DFT results

formula  space group  system  method  remark  result
HfTaNb (11-20)  P3m1  thickness t = 11.7 Å  BEEF-vdW  -  density of states within about 0.2 eV of the Fermi level 1.426 states/eV per atom
WMoGe2  -  (11-20) film, about 10 Å thick, with C for the outermost Ge  PBEsol  -  density of states within about 0.2 eV of the Fermi level 0.516 states/eV per atom
Zr2Pd3NiAl2 (11-20)  P3m1  thickness t = 4.2 Å  r²SCAN  -  density of states within about 0.2 eV of the Fermi level 0.759 states/eV per atom
Nb4N5  I4/m  -  r2SCAN+SOC  -  density of states within about 0.2 eV of the Fermi level 0.201 states/eV per atom
La2Pd2Sn  P4/mbm  (100) surface, 7.8 Å film  PBEsol  -  density of states within about 0.2 eV of the Fermi level 0.627 states/eV per atom
Ta2CSeTe  P3m1  -  r2SCAN+D3(BJ)  -  density of states within about 0.2 eV of the Fermi level 0.194 states/eV per atom
InSn  Pmmn  -  HISS  -  density of states within about 0.2 eV of the Fermi level 0.396 states/eV per atom; mean Fermi velocity 12.58 10⁵ m/s
Ni2GaSi (110)  P4/mmm  thickness t = 3.9 Å  WC  -  density of states within about 0.2 eV of the Fermi level 0.412 states/eV per atom
TaVB4 (11-20)  P6/mmm  thickness t = 9.1 Å  r2SCAN+D3(BJ)-ATM+SOC  -  density of states within about 0.2 eV of the Fermi level 0.353 states/eV per atom
YNiAl3  Pnma  (010) surface, 4.0 Å film  PBEsol  -  density of states within about 0.2 eV of the Fermi level 0.944 states/eV per atom
IrCo2Ga  F-43m  -  r2SCAN+rVV10  -  density of states within about 0.2 eV of the Fermi level 0.820 states/eV per atom; mean Fermi velocity 2.909 10⁵ m/s; spin polarisation near the Fermi level -60.84 %; largest spin moment on one atom 2.013 μB
InPd4Sb3  -  (010)-cut slab, film thickness ~11 Å, plane indexed on the ordered lattice, P replacing the outermost Sb atoms  PBEsol  -  density of states within about 0.2 eV of the Fermi level 0.421 states/eV per atom
Ag7Cu2 (100)  P-1  thickness t = 19.2 Å  r²SCAN  doubtful: a label or description may not fit the structure that was computed  density of states within about 0.2 eV of the Fermi level 0.256 states/eV per atom
Rh3Al4  R-3m  (0001) surface, 13.4 Å film  r²SCAN  -  density of states within about 0.2 eV of the Fermi level 0.450 states/eV per atom
V10Co (110)  C2/m  thickness t = 7.7 Å  HSE06  -  density of states within about 0.2 eV of the Fermi level 0.607 states/eV per atom
MgYSc (100)  P4/nmm  thickness t = 5.0 Å  r²SCAN  -  density of states within about 0.2 eV of the Fermi level 1.595 states/eV per atom
NbFe4B2 (100)  Cmmm  thickness t = 8.4 Å  r²SCAN  -  density of states within about 0.2 eV of the Fermi level 0.733 states/eV per atom; spin polarisation near the Fermi level -30.01 %; largest spin moment on one atom 2.834 μB
LaPtAlSi2  I4mm  -  LDA  -  density of states within about 0.2 eV of the Fermi level 0.371 states/eV per atom
MnTe2  P-3m1  isolated sheet, 2-layer-thick film  LDA  -  density of states within about 0.2 eV of the Fermi level 0.649 states/eV per atom; spin polarisation near the Fermi level -46.63 %; largest spin moment on one atom 2.457 μB; magnetocrystalline anisotropy (positive for an easy axis) 0.168 meV/atom; magnetocrystalline anisotropy per area of the film (positive for an easy axis) 1.435 mJ/m²; orbital moment of the most magnetic element 0.070 μB
Ru2CoAl3  P-3m1  -  SOGGA  -  density of states within about 0.2 eV of the Fermi level 0.747 states/eV per atom
Hf2TaNbGe2 (100)  Immm  thickness t = 7.6 Å  r²SCAN  -  density of states within about 0.2 eV of the Fermi level 1.002 states/eV per atom
Heusler ZrPd2In (110)  -  thickness t = 9.2 Å  PBEsol  -  density of states within about 0.2 eV of the Fermi level 0.702 states/eV per atom
ZrPd2Si2  Cmc2_1  -  r2SCAN+D3(BJ)-ATM+SOC  -  density of states within about 0.2 eV of the Fermi level 0.368 states/eV per atom
FeCo2Ni4 (11-20)  R3m  thickness t = 6.1 Å  r²SCAN  -  density of states within about 0.2 eV of the Fermi level 0.903 states/eV per atom; spin polarisation near the Fermi level -65.32 %; largest spin moment on one atom 3.259 μB